ZnSr2O2I2 (I4/mmm), 2D sheet, thickness 1 layer
functional: HSE06+D3
calculated smallest valence-to-conduction band gap at the same k-point: 4.232 eV